| compound | symmetry | case | method | remark | result |
|---|---|---|---|---|---|
| SiH$_2$Cl$_2$(ads) → SiHCl$_2$(ads) + H(ads) on WSi$_2$(112) (tetragonal, Si termination, Cl precoverage 8.0 nm⁻²) | - | 1.24 nm² cell | r2SCAN+rVV10//rev-vdW-DF2 | the same calculation in rev-vdW-DF2 missed its lab check on clean surfaces' barriers; the layer has a lower arrangement that the search missed; the surface itself rearranges; counts from the reactant's rearranged layer; the top may be too high, as its layer is in a higher form than the reactant's; may include a further rebuilding of the surface | E$_a$,app (from the gas-phase reactant) 2.00 eV; ΔE$_a$,app (covered − clean), with gas-phase reference states 2.09 eV |
| cristobalite-like GeSe$_2$ | I$\bar{4}$2d | Ru-on-Ge substitution ($\mathrm{Ru_{Ge}}$), with the pure elements as reservoirs | r2SCAN+rVV10 with HSE06 band edges | not checked against measurements | formation energy with the Fermi level at midgap 1.45 eV; stable charge state q at midgap E$_F$ 0.00 e |
| aqueous conversion of [Sn(C2H3O2)2(OH)2(H2O)2] (octahedral, singlet, ligand bound by 2 carboxyl O) to [Sn(C2H3O2)2(OH)2] (octahedral, singlet, ligand bound by 4 carboxyl O) | - | balanced by liquid water; ligand, in any protonation state: acetate | PBE0-D3(BJ)/SMD//B3LYP-D4 with no outer waters | not checked against measurements | ΔG° at 25 °C -4.7 kJ/mol |
| Ti2CN | I41/amd | Sb on N's site, an ordered alloy | DFT (r2SCAN) | not checked against measurements | solution energy of Sb relative to bulk Sb and N$_2$ 10.08 eV |
| wurtzite Al0.67Sc0.33N with Si on 8.33% of the cation sites and C on 8.33% of the anion sites | - | stress-free, one quasi-random Al28Sc16Si4C4N44 cell, uniform polarization reversal through the layered hexagonal structure | r2SCAN+rVV10 | this method missed its lab check; real films switch at far lower fields | E$_c$,int from the path's maximum slope, forward direction 15.5 MV/cm; ideal coercive field from the steepest point of the switching energy profile, backward 15.0 MV/cm |
| Ga-Zn-O in the amorphous phase (Ga:Zn at. ratio 5:1) | - | O atom (bonded to 1 Ga and 2 Zn; 3.73 Å from the defect) at an O vacancy with one H 2.0 Å away (charge -1; as H on metal; the missing O was bonded to 3 Ga; the metals nearest to the vacant site are Ga at 1.2 Å, Ga at 1.5 Å, Ga at 2.9 Å, Ga at 3.3 Å and Ga at 3.5 Å) | LAK on r2SCAN geometries | such values missed their lab check; a learned potential made the glass; metals trap two of the electrons; includes a lasting rearrangement of the glass | nuclear quadrupole coupling constant C_Q of ¹⁷O 3.94 MHz |
| cassiterite (SnO$_2$) | - | pair made of a Ga-on-Sn substitution and a Ga-on-Sn substitution ($\mathrm{Ga_{Sn}}$–$\mathrm{Ga_{Sn}}$), charge -1, spin 1/2, about Cs symmetry, nucleus: Sn with 6 O at 2.05 to 2.10 Å, 3.64 Å from the atom with the most spin | hybrid DFT (HSE06) | the isotropic part lacks core polarization | principal ¹¹⁹Sn hyperfine coupling constant of smallest magnitude 8.79 MHz; intermediate-magnitude principal component of the tin-119 hyperfine interaction 10.1 MHz; largest-magnitude principal value of the ¹¹⁹Sn hyperfine tensor 10.5 MHz |
| monoclinic ZrO$_2$ | - | pair made of a C-on-O substitution and a Ti-on-Zr substitution ($\mathrm{C_{O}}$–$\mathrm{Ti_{Zr}}$), in its lowest form at each charge | hybrid DFT (HSE06) | its two charges lie on unlike sites or axes; not checked against measurements | (+4/+2) charge transition level above the VBM at -1.5% hydrostatic volume change 2.400 eV; (+4/+2) charge transition level above the VBM at +1.5% hydrostatic volume change 2.611 eV; defect level E(+4/+2) − E$_v$, (001) biaxial strain of -2% 2.406 eV; defect level E(+4/+2) − E$_v$, (001) biaxial strain of +2% 2.651 eV; ε(+4/+2) − E$_{VBM}$ under [100] uniaxial stress at -1% strain 2.528 eV; ε(+4/+2) − E$_{VBM}$ under [100] uniaxial stress at +1% strain 2.472 eV |
| La in place of Hf at the 180° domain wall on (010) in polar orthorhombic (Pca21) HfO2 | - | with the tetragonal pattern kept and the polar layers in register, at +1% biaxial strain across the polar axis, charge -1, defect at (0, 0, 0) of the non-polar parent's cell, one defect per 53 Å² of wall, wall moving with oxygen staying in its cation tetrahedron | PBEsol on r2SCAN+rVV10 geometries | not checked against measurements; uncorrected for its images' field, which can attract the wall | barrier to the wall stepping through the defect in the more favorable direction 0.206 eV; domain-wall step barrier through the defect, harder direction 0.363 eV; overall energy barrier for the domain wall to pass the defect, easier direction 0.510 eV; largest overall uphill energy for the domain wall to get past the defect, harder of the two directions 0.539 eV |
| first transition state in the aqueous cleavage of the Si-As bond of SiH2(OH)-AsH2 (a cluster model of arsenic-doped silicon) by HF2⁻ with NH4⁺ | - | 3 further explicit waters, etchant at 1 mol/L, its parts already together, associative path; at this point: Si-F forms and H transfer | B3LYP-D4/C-PCM | - | distance between the central Si and the leaving As 2.428 angstrom; imaginary frequency (absolute value) 146 cm⁻¹; incipient Si–F bond length 2.182 angstrom; attack angle relative to the bond to the leaving group 174 ° |
| N_O defect near the interface between amorphous HfO$_2$ and the amorphous InGaZn$_4$O$_7$ beneath it | - | 0.8 Å into the amorphous InGaZn4O7 from interface 2, at a site bonded to 1 Hf + 1 In + 2 Zn, Fermi level at the VBM of amorphous InGaZn4O7, against N2 molecules and O2 molecules | DFT (r2SCAN) | one site in one model; not checked against measurements | ΔE$_f$, charge state 0 4.68 eV; ΔE$_f$, charge state -1 5.46 eV |
| TS of the protolysis Al(CH$_3$)$_2$Cl(g) + H$_2$O$_2$(g) → Al(CH$_3$)(OOH)Cl(g) + CH$_4$(g) | - | singlet path | ωB97X-D3(BJ) | - | imaginary frequency ν‡ (absolute value) 1196 cm⁻¹; Al···H separation in the additional bonding contact between the reactants 1.81 angstrom; MBO(Al–H) for the additional bond between reactants 1 and 2 0.14; sum of Hirshfeld charges on the atoms of the first reactant -0.02 e |
| In-Ga-O in the amorphous phase (In:Ga at. ratio 2:1) | - | O atom (bonded to 3 In and 1 Ga at 2.00 to 2.45 Å), defect-free, quenched sample 3 | r2SCAN with semicore states | such values missed their lab check; a learned potential made the glass | nuclear quadrupole coupling constant C_Q of ¹⁷O 1.02 MHz |
| one Ne atom on free-standing monolayer 1H-MoS2 with a vacancy of one Mo and three of its S neighbours (cut from the upper face) | - | - | transition-state theory on r2SCAN+rVV10 | not checked against measurements; the defect has reconstructed, with an atom moved to another site; rough, by a factor of ten or more; no tunnelling | per-pore rate of crossing the membrane barrier as log₁₀(r/s⁻¹), from the free gas at 25 °C and 1 bar -37.9; log10 of the permeation rate prefactor (s⁻¹ per pore, from the gas phase at 1 bar, 25 °C) 6.1; per-pore rate of crossing the membrane barrier as log₁₀(r/s⁻¹), from the free gas at 400 °C and 1 bar -13.2; log10 of the permeation rate prefactor (s⁻¹ per pore, from the gas phase at 1 bar, 400 °C) 6.3 |
| α-AlF3(01-12) at its sixfold site | - | ligand transfer F* + HCOOH → HCOO* + HF, which hands HCOO to a top Al atom (originally bonded to 6 F), 1.92 nm² cell | rev-vdW-DF2//r2SCAN+rVV10 | not checked against measurements | adsorption energy before reaction (negative if bound) -1.89 eV; reaction energy from the separated reactants to the separated products -0.97 eV |
| hexagonal La2O3 | P-3m1 | Cu on La's site, charge +1, spin 1/2, about C1 symmetry, nucleus: La with 7 O at 2.33 to 2.78 Å, 2.78 Å from the atom with the most spin | PBEsol on HSE06 geometries | a lower, rearranged state exists | spin density integrated over the atom's Voronoi cell -0.006 electrons |